First-principles data

[PBE] ordered W0.75Mo0.25O3 (P4, no. 75), N-on-O substitution (site 4 of 6), 4.17% N-doped: net spin moment of the cell = 1 μB, largest spin moment on one atom = 0.414 μB
[vdW-DF-C09] SrPbTi2O6 (P4mm, no. 99), Ta-on-Ti substitution, 12.5% Ta-doped (remark: doubtful): net spin moment of the cell = 0.037 μB, largest spin moment on one atom = 0.006 μB